{"formula": "AgB", "sg": "P-3m1, no. 164", "xc": "SevenNet-l3i5 (machine-learned potential)", "E_form [eV/atom]": 0.4}
{"formula": "ScHfN", "sg": "P-6m2, no. 187", "xc": "r²SCAN+D3(BJ)-ATM", "E_form [eV/atom]": -1.4}
{"formula": "RuCuZn", "sg": "P4/nmm, no. 129", "xc": "HSE06", "E_form [eV/atom]": -0.1}
{"formula": "TiHf2Ge6", "sg": "C222", "xc": "LDA", "remark": "doubtful: it includes the strain energy of another functional's geometry", "E_form [eV/atom]": -0.5}
{"formula": "Ca2HgGe", "sg": "Fm-3m, no. 225", "xc": "RPA@r²SCAN", "E_form [eV/atom]": -0.6}
{"formula": "Tl4InBr3I2", "sg": "C2/m, no. 12", "xc": "PET-MAD-S 1.6 (machine-learned potential)", "E_form [eV/atom]": -0.9}
{"formula": "Ca3In2O6", "sg": "I4/mmm", "xc": "HSE06", "E_form [eV/atom]": -2.2}
{"formula": "ScGa4N5", "sg": "I-4m2, no. 119", "xc": "r²SCAN", "E_form [eV/atom]": -0.8}